DFT results

With r2SCAN, we obtain for orthorhombic Ti8MnGe2 (space group No. 71) a formation energy of -0.31 eV per atom.
Calculations on tetragonal ZrPd9Ga2 (space group No. 123) with r2SCAN yield a formation energy of -0.61 eV per atom.
Calculations on Cs7Ni4F15 (space group P21/c) with r2SCAN+U yield a formation energy of -2.71 eV per atom.
Calculations on orthorhombic SrCu2Al5 (space group No. 71) with r2SCAN yield a formation energy of -0.32 eV per atom.